| compound | case | functional | remark | result |
|---|---|---|---|---|
| amorphous In-Zn oxide (In:Zn = 5:1) | In atom (bonded to 6 O at 2.12 to 2.29 Å), defect-free, quenched sample 4 | r²SCAN | such values missed their lab check, which had only other elements; a learned potential made the glass | C_Q (e²qQ/h) of ¹¹⁵In 169 MHz; electric field gradient asymmetry parameter 0.53 |
| non-crystalline In–Ga–Zn oxide with [In]:[Ga]:[Zn] = 4:1:1 | In atom (bonded to 6 O; 2.56 Å from the defect) at interstitial H (charge -1; as a hydroxyl; nearest metals In at 2.6 Å, In at 2.7 Å, In at 2.8 Å, Zn at 3.2 Å and In at 3.2 Å) | r²SCAN | such values missed their lab check, which had only other elements; a learned potential made the glass; it may ionize in a larger cell; metals trap two of the electrons, and in HSE06 such forms are almost never as stable as charge +1 | C_Q (e²qQ/h) of ¹¹⁵In -156 MHz; electric field gradient asymmetry parameter 0.50 |
| amorphous In-Zn-O with In:Zn = 2:1 | In atom (bonded to 6 O at 2.12 to 2.53 Å), pristine, quenched model 6 | r²SCAN | such values missed their lab check, which had only other elements; a learned potential made the glass | C_Q (e²qQ/h) of ¹¹⁵In 202 MHz; electric field gradient asymmetry parameter 0.85 |
| amorphous In-Ga oxide (In:Ga = 3:1) | In atom (bonded to 5 O at 2.06 to 2.16 Å) (the higher in coupling of 2 such), defect-free, quenched sample 7 | HSE06 on r²SCAN geometries | such values missed their lab check, which had only other elements; a learned potential made the glass | C_Q (e²qQ/h) of ¹¹⁵In 301 MHz |